Computed values

Q: What does r2SCAN give for TaCo₄Al₅ (101) (P4/mmm, no. 123) (11.1 Å film)?
A: The calculated band gap is 0.00 eV.

Q: What does HSE12s give for the (110) surface of RhNi4 (I4/mmm) (7.2 Å film) (remark: doubtful: the run may have ended in a false, metastable or unconverged electronic or spin state)?
A: The density of states N(E) averaged over approximately EF ± 0.2 eV is 0.160 states/eV per atom, the near-EF spin polarization is 10.71 % and the maximum atom-resolved spin moment is 1.604 μ_B.

Task: estimate the r2SCAN result for a gallium-on-silicon substitution (5-fold site) in La₂AuCu₄Si₃ (C222, no. 21) (1 in 9).
Answer: energy of substitution 0.33 eV

Task: estimate the r2SCAN+D3(BJ) result for Cs₃Rb₂CuSb₂ (R3̄m, no. 166) (remark: doubtful: it includes the strain energy of another functional's geometry).
Answer: formation enthalpy -0.50 eV atom⁻¹

Q: What does r2SCAN+SOC give for Mg₄Zn₃HgF₈ (R3̄m, no. 166)?
A: The density of states N(E) averaged over approximately EF ± 0.4 eV is 0.125 states/eV per atom.

Q: What does GAM give for Co₂PdAl₃ (110) (P4/mmm, no. 123) (4.0 Å film)?
A: The work function φ is 4.63 eV.

Task: estimate the MACE-MPA-0 (machine-learned potential) result for a neutral Al vacancy (10-fold site) in Ba3Al5 (P63/mmc) (32-atom cell, Al-rich).
Answer: formation enthalpy 1.43 eV

Q: What does PET-OMat-S (machine-learned potential) give for ordered GaSb₀.₈₇₅P₀.₁₂₅ (P3m1, no. 156)?
A: The formation enthalpy is -0.15 eV atom⁻¹.